amorphous Ga-Zn oxide (Ga:Zn = 5:1), Ga atom (bonded to 5 O; 3.09 Å from the defect) at an O vacancy (charge 0; the missing O was bonded to 3 Ga; nearest metals Ga at 1.2 Å, Ga at 1.7 Å, Ga at 2.6 Å, Ga at 3.1 Å and Ga at 3.1 Å) | r²SCAN (remark: such values missed their lab check; a learned potential made the glass; includes a lasting rearrangement of the glass) | quadrupole coupling C_Q of ⁷¹Ga 22.0 MHz | field-gradient asymmetry η 0.23